r2SCAN meta-GGA gives substitutional Ru on the Co site (next to 9 Co, 1 Fe and 2 Ni) in triclinic FeCo₇Ni₂ [No. 2] (1 in every 21 substituted) a density of electronic states g(E) within roughly 0.4 eV on either side of the Fermi level of 0.860 states/eV per atom, a spin polarisation near the Fermi level of -67.64 %, a total magnetization of the cell of 50.62 μB and a highest spin magnetic moment among all atomic sites of 2.995 μB.
LAK gives substitutional Lu on the W site in hexagonal WAl₅ [No. 182] (1 in every 8 substituted) (remark: doubtful: it includes the strain energy of another functional's geometry) a substitution energy E_sub of 1.2 eV.
BEEF-vdW predicts that a (112̄0) slab of hexagonal CaAuAs [No. 187] (6.5 Å thick) (remark: doubtful: the k-mesh, or the interpolation on it, may be too coarse) has a density of electronic states g(E) within roughly 0.2 eV on either side of the Fermi level of 0.242 states/eV per atom.
optB88-vdW predicts that rhombohedral BaAgZn₂ [No. 166] has a density of electronic states g(E) within roughly 0.2 eV on either side of the Fermi level of 0.702 states/eV per atom and a ⟨vF⟩ of 5.085 10⁵ m/s.
r2SCAN+SOC gives a (112̄0) slab of rhombohedral BaIrGa₂ [No. 166] (12.8 Å thick) a work function φ of 3.1 eV.
PBEsol+U gives orthorhombic NiSeO₄ [No. 63] a highest spin magnetic moment among all atomic sites of 1.765 μB.
r2SCAN meta-GGA gives CoNiZnGe [F-43m] a magnetic moment of 0.4 Bohr magnetons per atom.
HISS predicts that neutral Zn on the Mg site in tetragonal MgZnO₂ [No. 115] (32-atom host supercell) has a computed width of the largest electronic gap close to EF of 4.269 eV and a computed E_LUMO − E_HOMO of 4.269 eV. Experimentally, Mg0.5Zn0.5O (alloy) has a band gap of 4.5 eV (film).
HSE06 hybrid DFT gives a (110) slab of monoclinic Ti₂Se [No. 12] (9.8 Å thick) (remark: doubtful: it includes the strain energy of another functional's geometry) a surface energy γ of 1.5 J m-2.
GGA-PBEsol gives substitutional Sn on the Mg site (next to 4 Mg and 12 Zn) in trigonal Mg₃TiZn₈ [No. 156] (1 in every 9 substituted) a substitution energy E_sub of 0.5 eV.
N12 gives Sc2CrF8 [C2/m] a magnetic moment of 0.4 Bohr magnetons per atom.
r2SCAN meta-GGA predicts that orthorhombic In₅AlAs₃Sb₃ [No. 38] (remark: doubtful: it includes the strain energy of another functional's geometry) has a ΔHf of 0.0 eV per atom.